{"formula": "2H-CrS₂", "sg": "P6₃/mmc, #194", "xc": "r²SCAN+rVV10", "interlayer sliding barrier [meV/Å²]": 1.82, "sliding energy barrier (higher value if there are two interlayer gaps) [meV/Å²]": 1.82}